Simulation summary

Compound  Space group  System  Method  Remark  Result
dried amorphous SiO2, with strained, exposed Si and 1.4 free OH per nm²  -  reaction MoOCl4 → MoOCl4* (with its Mo=O added across a bond of the surface's Si, which opens), 1.45 nm² cell  optB88-vdW//r2SCAN+rVV10  not checked against measurements; one patch of a glass that a learned potential made; the slab has a lower form  reaction energy before product desorption, relative to the separated reactants -1.63 eV
the reaction NH* → H* + N* on Rh(111) precovered with 6.0 NH per nm²  -  1.01 nm² cell  RPBE//rev-vdW-DF2  the layer rearranges into a higher form than its reference, and a lower one may exist  E_a from the adsorbed reactant 1.18 eV; E_a of the reverse step, with the products adsorbed apart as the reference 1.07 eV; change in apparent activation energy relative to the clean surface, both measured from the gas phase 0.69 eV
La₇Rh₃  P6₃mc, no. 186  r2SCAN structure  r2SCAN + Boltzmann transport with a constant mean free path  this method missed its lab check; the bands' parts of the mean Hall coefficient nearly cancel, so unequal scattering could change even its sign  apparent carrier conc. n_Hall at 295 K (from magnitude of avg. R_H) 3.51 ×10²² cm⁻³; carrier Hall mobility normalised to a mean free path of 1 nm at 295 K 0.622 cm²/(V s)
single Ru atom on suspended 1H-MoS₂ monolayer with a 21.8° 5-7 tilt grain boundary having S-S bonds  -  at its deepest site  r2SCAN+rVV10  -  distance of the atom from the monolayer mid-plane 0.02 angstrom; Bader charge on the Ru atom 0.37 e; shortest Ru-S distance 2.28 angstrom; shortest Ru-Mo distance 2.68 angstrom
a-Si₃N₄ with an areal density of 4.3 per nm² for NH₂ and 4.3 per nm² for NH  -  bis(2,4-dimethylpentadienyl)ruthenium adsorbed, 1.16 nm² cell  r2SCAN+rVV10  not checked against measurements; one patch of a glass that a learned potential made; the slab has a lower form  non-dissociative adsorption energy (negative if bound) -0.90 eV
P2O5-SiO2 glass with an atomic ratio Si:P of 8:1 (model composition Si₃₂P₄O₇₄)  -  reaction P=O + H2O → P(OH)-OH of one molecule with one P=O bond, at one 1.45 Å bond picked for a low transition state and for a low product, with the attacked P bonded to 4 O, and the double bond's O to 1 P, in the product  r2SCAN+rVV10  the glass is a bond-switching model  distance from the attacked P to the double bond's O 1.57 Å; distance between the attacked P and the O of the molecule 1.65 angstrom; separation between the incoming molecule's O and the transferred H 3.27 angstrom; distance from the double bond's O to the transferred H 0.98 Å
reaction W((CH3)3CN)2(N(CH3)2)2(g) + 2 SiHCl3(g) + 3 H2(g) → WSi2(s) + 2 CH3C(CH2)CH3(g) + 2 CH3NCH2(g) + 6 HCl(g) + 2 NH3(g)  -  -  RPBE//rev-vdW-DF2  this method missed its lab check, putting depositions too far uphill  electronic contribution to the reaction energy 4.74 eV; Gibbs reaction energy at 200 °C, all gases at 1 bar each 0.11 eV; Gibbs reaction energy at 300 °C, all gases at 1 bar each -0.81 eV; Gibbs reaction energy at 400 °C, all gases at 1 bar each -1.73 eV
bare Cu(100)  -  ordered monolayer of the phosphonic acid C11H25O3P (R-PO(OH)2 → RPO3H* + ½ H2, R = undecyl)  rev-vdW-DF2  not checked against measurements; a small difference, which magnifies errors; at one density or more, a proton has passed between the heads, so the equation gives their average form  reaction energy ΔE_r per molecule inserted into the monolayer (from 4.51 to 5.26 molecules/nm², negative if downhill) -2.3 eV
SiIN(CH₃)₂(a) → N(CH₃)₂(a) + SiI(a) at the Si-terminated Mo₃Si(110) surface  -  -  RPBE//rev-vdW-DF2  not checked against measurements  reaction energy for separately adsorbed reactants and products 0.18 eV
zinc blende CoN  -  -  r2SCAN+rVV10//rev-vdW-DF2  has imaginary modes; only collinear orders in a small cell were searched  M_tot per f.u. 0.71 μB; maximum local magnetic moment 0.72 μB
Si(110)/SiO₂/HfO₂ system  -  Si dangling bond (backed by three Si, a centre of the Pb family) near the interface, 0.9 Å into the Si from interface 1, the upper (110) face of Si against SiO2  DFT (r2SCAN)  one site in one model; one charge is only metastable; the same calculation in HSE06 failed its lab check  Fermi energy relative to the Si VBM at which charge states 0 and -1 are equally stable 1.00 eV
atomic Cl adsorbed on fluorinated hexagonal La2O3(0001), with 15.0 F per nm²  -  coverage 0.83 per nm²  r2SCAN+rVV10  not checked against measurements; one of several forms of this termination; the surface is metastable, as it has a lower form  energy of adsorption, negative when adsorption is favorable -1.49 eV; binding energy relative to ½ Cl₂ (negative = more stable than ½ Cl₂) -0.18 eV
gaseous tin tetraiodide (SnI4)  -  I atom (bonded to Sn; one of 4 alike), isolated molecule  r2SCAN on r2SCAN+rVV10 geometries  -  I Bader charge (ground state) -0.32 e; final-state Bader charge of I, including the core-hole charge 0.23 e
zircon-type HfSiO₄  -  V_{O}–B_{Si} pair, in its lowest form at each charge  HSEsol  not checked against measurements  (+/0) defect level above the top of the valence band 4.89 eV; linear pressure coefficient of ε(+1/0) − E_VBM -2 meV/GPa; pressure coefficient of the energy separation from the (+1/0) level up to the CBM 24 meV/GPa
clean Ge(100)-p(2×2) with buckled dimers  -  C atom (in C3H9Si; bonded to 3 H and Si; one of 3 alike) of the adsorbed product of the step SiMe3(NMe2) → SiMe3* + NMe2*, coverage 0.78 per nm²  r2SCAN ΔSCF on r2SCAN+rVV10 geometries  its lab check passed, but had no case like this; the product may have lower forms  C 1s BE (vs. E_vac of the adsorbate-free surface, one-point calibration to experiment) 288.77 eV
reaction of a surface-bound acac ligand with one O adatom yielding surface-bound CH₃C(O)CHC(CH₂)O and OH on the (321) face of Mo  -  acac: acetylacetonate  optB88-vdW//rev-vdW-DF2  the same calculation in rev-vdW-DF2 missed its lab check  reaction barrier referenced to the separately adsorbed reactants 1.14 eV
the reaction Ru(cymene)(tmm)* + O* → Ru(cymene)* + CH2C(CH2)CH2O* on Ru(0001) precovered with 7.5 O per nm²  -  1.59 nm² cell, cymene: p-cymene, tmm: trimethylenemethane  rev-vdW-DF2  this method missed its lab check on clean surfaces' barriers; the clean surface's value is doubtful; only an estimate, as no saddle converged; the clean surface's cell may differ in width  change in apparent activation energy relative to the clean surface, both measured from the gas phase 0.53 eV
isolated Cu⁰–In⁰ atom pair  -  lowest electronic state found, relative to the separate atoms  scalar-relativistic CCSD(T)  not checked against measurements  V(r = 1.6 Å) 9.202 eV; V(r = 1.8 Å) 2.425 eV; V(r = 2 Å) -0.468 eV; V(r = 2.2 Å) -1.648 eV
NHF + H channel of gas-phase NH₂F dissociation  -  -  ωB97M-V//ωB97X-D3(BJ)  not checked against measurements  bond dissociation energy D_0 3.81 eV
amorphous InGaZnO₄  -  metal atom (of those within 4 Å) whose 1s level changes most at interstitial H (charge +1)  HSE06 ΔSCF on r2SCAN geometries  not checked against measurements; a learned potential made the glass; some sites include a lasting rearrangement of the glass  dispersion (1 s.d.) of gallium 2p core-level shifts among the 25 such sites occupied by gallium 0.24 eV; dispersion (1 s.d.) of indium 3d core-level shifts among the 11 such sites occupied by indium 0.24 eV
ferroelectric orthorhombic HfO₂  -  Ti_{Hf}–F_{O} pair, in its lowest form at each charge  hybrid DFT (HSE06)  the supercell may bias an open shell's anisotropy; not checked against measurements  change in formation energy per unit tensile biaxial strain in the (001) plane for charge state -1 with the Fermi level at the valence band maximum -23 meV/%; strain derivative of the defect formation energy under uniaxial tension along [100], charge state -1, Fermi level at the VBM 17 meV/%
gaseous SiHBr2I  -  name: dibromoiodosilane  r2SCAN-D4//ωB97X-D3(BJ)  not checked against measurements  electron affinity E(optimized neutral) − E(optimized anion) 1.36 eV; anion VDE 2.72 eV
Ta  Im3̄m, no. 229  in shear on (112) along [11-1], other stresses relaxed  RPBE  not checked against measurements; the structure may change to another form before the highest stress; the functionals may not fail in the same way  engineering shear strain γ at the ideal shear strength 42 %
second transition state for Si-N bond cleavage in the silicon nitride cluster model Si(NH₂)₂(OH)-NHSiH₃ by H₃PO₄ in water  -  3 further explicit waters, etchant at 1 mol/L, associative path; at this point: H transfer  ωB97M-V/SMD//B3LYP-D4  -  Wiberg bond order (WBO) of the silicon–nitrogen bond to the leaving group 0.61; central Si atomic charge (IAO) 1.76 e; IAO charge on the leaving N -1.08 e